compound & space group & system & functional & remark & result \\
\hline
amorphous multicomponent oxide with In, Ga and Zn cations in a mole ratio of 5:1:3 & - & O atom (neighbours In at 2.14 Å (which has 6 O), In at 2.17 Å (5 O), In at 2.20 Å (6 O), Zn at 2.38 Å (5 O); 2.68 Å from the defect) at interstitial H (charge -1; as H on metal; nearest metals Zn at 1.7 Å, In at 1.9 Å, Zn at 2.6 Å, In at 3.2 Å and In at 3.3 Å) & LAK on r2SCAN geometries & such values missed their lab check; a learned potential made the glass; usually not the lowest form at this charge; includes a lasting rearrangement of the glass & quadrupole coupling C_Q of ¹⁷O 3.60 MHz; field-gradient asymmetry η 0.54 \\
α-cristobalite SiO2(101) with 4.9 single silanols per nm² & - & band of the antisymmetric Si-O stretch of O bonded to two Si (one mode per cell) at the reacting site before the step Si-O-H* + HfCl4 → Si-O-HfCl3* + HCl (earlier: SiCl4 binds at O-H and loses Cl as HCl, then H2O replaces the grafted group's Cl with OH, releasing HCl (three times)), 1.6 nm² cell & rev-vdW-DF2 & not checked against measurements & infrared intensity (per cell, field normal to the surface) 330 km/mol \\
gas-phase dissociative electron attachment e⁻ + MgPhCl → MgPh + Cl⁻ & - & - & B2GP-PLYP-D3(BJ)//ωB97X-D3(BJ) & not checked against measurements & thermochemical threshold energy at 0 K 1.25 eV \\
the reaction Hf(N(CH3)2)Cp(NH)* → Hf(N(CH3)2)CpN* + H* on Hf/N-terminated HfN(100) & - & - & harmonic transition-state theory on r2SCAN+rVV10//rev-vdW-DF2 & the same calculation in rev-vdW-DF2 missed its lab check on barriers; the barrier may be too low, as DFT didn't follow the whole path & log10 of the forward rate constant in s⁻¹ (200 °C) -2.1; log10 of the forward rate constant in s⁻¹ (300 °C) 0.5; log10 of the forward rate constant in s⁻¹ (400 °C) 2.3; log10 of the backward rate constant in s⁻¹ (300 °C, per site at unit coverages) 0.7 \\
(110)-oriented silicon in which every top surface atom carries one H atom & - & etch step F2(g) → F (on the site's neighbour Si) + F (on the site's own Si), with the surface's Si-Si (the named bond) parted (the first reaction of F2 near the Si-Si chain bond of (*Si)(*SiH)2SiH), A_cell = 1.25 nm² & RPBE//r2SCAN+rVV10 & not checked against measurements; a state is metallic, and so sensitive to the k-mesh; a state may be no true minimum; a structure isn't fully relaxed & adsorption energy before reaction (negative if bound) -0.03 eV \\
GaN(0001), with OH on three in four of the top Ga atoms and H2O on the rest, after adsorbing 3.8 HF per nm² & - & 1.05 nm² cell & r2SCAN+rVV10 & a rebuilt layer, which a real surface needn't reach; the polar slab has an unscreened field; the starting surface has a lower form & shift of the vacuum level from the unmodified surface (against the potential deep in the slab) 0.75 eV \\
Pca2₁ Hf0.5Zr0.5O2 with Mg on 6.25% and Ta on 12.5% of the cation sites & - & zero stress, one Hf13Zr13Ta4Mg2O64 SQS supercell, best unconstrained minimum-energy path found for switching 32 f.u. & HSE06 on r2SCAN+rVV10 geometries & not checked against measurements & switching barrier 38.2 meV per formula unit \\
Zr GB diffusion in fcc Cu (along the Σ3(111)[1-10] STGB) & - & - & DFT-PBEsol & the same calculation in r2SCAN missed its lab check & migration barrier of the pair of substitutional Zr and a vacancy on Cu sites (along [1-10]) 0.70 eV; migration barrier of the pair of substitutional Zr and a vacancy on Cu sites (along [11-2]) 0.70 eV \\
one adsorbed Ti atom on an Os(0001) substrate & - & - & r2SCAN+rVV10 & - & distance to the nearest Os atom (at its lowest site) 2.45 Å; height above the clean surface's outermost atom (at its lowest site) 1.85 Å; Bader charge (at its lowest site) 1.21 e; magnitude of its Hirshfeld spin moment (at its lowest site) 0.00 μB; energy in the hcp hollow less that in the fcc hollow -0.380 eV \\
Sb atom dissolved interstitially in amorphous Ti38B25N37 & - & inserted into the largest voids, then relaxed, average over sites & DFT-r2SCAN & a learned potential made the glass & Bader charge of Sb (at the easiest hop's saddle) 0.11 e; Bader volume of Sb (at the easiest hop's saddle) 23.6 Å³; magnetic moment of Sb (at the easiest hop's saddle) 0 μB; distance from Sb to its nearest atom (at the easiest hop's saddle) 2.26 Å \\
one adsorbed F atom on an Au(111) substrate & - & - & transition-state theory on r2SCAN+rVV10 & this method missed its lab check on barriers; only a scale, as the barrier is under 3 kT & rate per path of hopping in the easiest direction (250 °C) 3.4e+11 s⁻¹; rate per path of hopping in the easiest direction (400 °C) 5.7e+11 s⁻¹ \\
elementary step MoCl5* + Al* ⟶ MoCl4* + AlCl* on Al-precovered Mo(110) at 14.3 Al per nm² & - & slab cell with a surface area of 1.12 nm² & r2SCAN+rVV10//rev-vdW-DF2 & the same calculation in rev-vdW-DF2 missed its lab check on clean surfaces' barriers; a lower path, on which other bonds change too, may exist; the clean surface's value is doubtful & energy of the transition state less that on the clean surface, both relative to the gas 3.04 eV \\
clean GaAs (110) facet & - & neutral Sn atom on Ga's site, in-plane supercell area 1.35 nm² & RPBE//r2SCAN+rVV10 & r2SCAN+rVV10 missed its lab check & segregation energy from the sixth atomic layer to the top atomic layer (negative if favourable) -1.03 eV; segregation energy from the sixth atomic layer to the second atomic layer (negative if favourable) -0.39 eV; segregation energy from the sixth atomic layer to the third atomic layer (negative if favourable) -0.22 eV; segregation energy from the sixth atomic layer to the fourth atomic layer (negative if favourable) -0.13 eV \\
monoclinic ZrO2 & P21/c & As on O's site, on the O site with 3 Zr neighbours at a mean 2.09 Å, net spin 0 μB at charge +7 and 1 μB at charge +6 & HISS & it has rearranged away from the named sites; one charge is never the lowest (negative U); an unsure charge correction; such values missed their lab check & vertical emission energy if radiative (electron capture at charge +7) 0.89 eV; vertical photoionization energy (electron release from charge +6) 5.59 eV \\
amorphous Hf2Si2O5N2 & - & reaction Si-O + HBr → Si-Br + H-O of one molecule with one Si-O bond, at one 1.6 Å bond picked for a low transition state and for a low product, with the attacked Si bonded to 3 O and 1 N, and the leaving O to 1 Si and 1 Hf at an angle of 137° to the bond & PBE0-D3(BJ) on r2SCAN+rVV10 geometries & the same calculation in r2SCAN+rVV10 missed its lab check on reaction energies; a learned potential made the glass; other bonds change too; the search is unsure in glasses with a metal; the attacked bond doesn't fully break & reaction energy (from the free gas and the empty glass, negative if favourable) -0.13 eV \\
bare W(110) & - & reaction Cl* + SiH3* → SiH3Cl (ligand's removal by a reducing agent's fragment; following SiH3Cl → SiH3* + Cl*; the grafted Si is bonded to three W of the surface), 1.13 nm² cell & RPBE//r2SCAN+rVV10 & not checked against measurements & reaction energy (to the separated products) 2.58 eV \\